Relaxed structures from a DFT study of anatase TiO2 with 1 Nd for Ti and 1 F for O in 16 formula units; lowest arrangement found, stress-free

They can include metastable forms, forms that only their symmetry keeps from distorting, and reference structures, such as a clean host or a free molecule. Many lattices were held, and may come from another functional. Learned potentials proposed many of the starting structures, and made any amorphous part.

A crystal, started in the anatase structure (1 F, 1 Nd, 31 O and 15 Ti atoms), relaxed in PBEsol with the lattice free:
48
Lattice="7.5476 0.0033 0.0176 0.0033 7.5926 0.0107 0.0223 0.0134 9.8909" pbc="T T T"
O 3.819 5.767 0.316
O 7.473 5.772 0.324
O 0.02 1.976 0.44
O 3.701 1.976 0.453
O 3.745 0.096 1.984
O 7.517 0.099 1.987
O 3.754 3.849 1.991
O 7.513 3.853 1.993
F 1.873 5.765 2.095
Ti 3.827 5.766 2.218
Ti 7.479 5.772 2.223
Ti 3.734 1.971 2.484
Ti 7.511 1.976 2.48
O 5.649 5.773 2.565
O 1.836 1.974 2.939
O 5.625 1.965 2.977
O 0.315 5.771 4.131
O 3.446 5.773 4.139
O 3.707 1.968 4.475
O 7.504 1.978 4.519
Nd 5.666 5.769 4.892
Ti 1.855 1.973 4.965
Ti 5.627 1.969 5.017
Ti 1.887 5.772 5.085
O 1.844 0.092 5.453
O 1.85 3.858 5.457
O 5.467 0.235 5.618
O 5.458 3.705 5.599
O 1.885 1.974 6.996
O 1.937 5.771 7.002
O 5.802 1.966 7.196
O 5.708 5.777 7.246
Ti 1.887 0.103 7.454
Ti 5.666 3.738 7.538
Ti 1.892 3.839 7.454
Ti 5.659 7.585 7.555
O 0.033 0.068 7.894
O 3.754 0.118 7.914
O 3.76 3.823 7.913
O 0.033 3.885 7.892
O 1.886 0.094 9.465
O 5.66 0.168 9.517
O 5.663 3.787 9.517
O 1.889 3.883 9.465
Ti 3.763 0.147 9.879
Ti 7.552 0.146 9.878
Ti 3.769 3.85 9.876
Ti 7.555 3.859 9.878

A crystal, started in the anatase structure (1 F, 1 Nd, 31 O and 15 Ti atoms), relaxed in r2SCAN+rVV10 with the lattice free:
48
Lattice="7.5553 0.0028 0.0111 0.0028 7.6035 0.0119 0.0138 0.0151 9.8791" pbc="T T T"
O 3.824 5.777 0.31
O 7.475 5.781 0.314
O 0.021 1.981 0.435
O 3.698 1.981 0.447
O 3.742 0.096 1.981
O 7.532 0.099 1.98
O 3.754 3.858 1.989
O 7.524 3.861 1.987
F 1.876 5.772 2.08
Ti 3.831 5.777 2.212
Ti 7.487 5.782 2.212
Ti 3.735 1.977 2.477
Ti 7.521 1.981 2.469
O 5.655 5.784 2.547
O 1.838 1.98 2.93
O 5.63 1.967 2.961
O 0.323 5.779 4.124
O 3.45 5.782 4.132
O 3.711 1.969 4.471
O 7.514 1.98 4.509
Nd 5.678 5.773 4.884
Ti 1.855 1.977 4.959
Ti 5.631 1.968 5.001
Ti 1.892 5.781 5.076
O 1.85 0.092 5.443
O 1.856 3.864 5.447
O 5.495 0.236 5.604
O 5.484 3.703 5.586
O 1.868 1.977 6.99
O 1.927 5.779 6.997
O 5.777 1.967 7.202
O 5.684 5.785 7.248
Ti 1.876 0.103 7.443
Ti 1.881 3.844 7.445
Ti 5.656 3.737 7.529
Ti 5.65 7.594 7.547
O 0.02 0.068 7.881
O 3.745 0.125 7.898
O 3.75 3.825 7.899
O 0.02 3.89 7.88
O 1.877 0.092 9.456
O 5.655 0.171 9.508
O 5.658 3.792 9.509
O 1.879 3.896 9.456
Ti 3.755 0.153 9.864
Ti 7.55 0.151 9.859
Ti 3.761 3.86 9.863
Ti 7.552 3.868 9.86

A crystal, started in the anatase structure (1 F, 1 Nd, 31 O and 15 Ti atoms), relaxed in LDA with the lattice free:
48
Lattice="7.487 0.0024 0.0224 0.0025 7.5155 0.0047 0.0286 0.0055 9.8171" pbc="T T T"
O 3.803 5.705 0.306
O 7.411 5.708 0.315
O 0.027 1.95 0.436
O 3.665 1.95 0.454
O 3.714 0.09 1.976
O 7.457 0.093 1.978
O 3.72 3.806 1.979
O 7.455 3.808 1.98
F 1.867 5.703 2.059
Ti 3.805 5.705 2.204
Ti 7.434 5.709 2.207
Ti 3.704 1.947 2.477
Ti 7.441 1.951 2.472
O 5.613 5.709 2.541
O 1.813 1.949 2.924
O 5.575 1.944 2.959
O 0.33 5.706 4.087
O 3.429 5.707 4.102
O 3.669 1.943 4.445
O 7.43 1.951 4.501
Ti 1.835 1.948 4.927
Nd 5.641 5.702 4.853
Ti 5.572 1.945 5.009
Ti 1.887 5.707 5.047
O 1.823 0.082 5.414
O 1.827 3.815 5.416
O 5.339 0.217 5.577
O 5.332 3.672 5.57
O 1.879 1.948 6.946
O 1.951 5.706 6.954
O 5.816 1.944 7.096
O 5.694 5.706 7.192
Ti 1.883 0.097 7.402
Ti 1.886 3.797 7.402
Ti 5.62 0.039 7.482
Ti 5.625 3.755 7.48
O 0.041 0.055 7.83
O 0.042 3.845 7.829
O 3.739 0.124 7.857
O 3.741 3.768 7.857
O 1.881 0.072 9.394
O 5.623 0.173 9.442
O 5.625 3.725 9.442
O 1.882 3.836 9.395
Ti 3.742 0.125 9.808
Ti 7.5 0.123 9.805
Ti 3.745 3.791 9.808
Ti 7.502 3.799 9.806
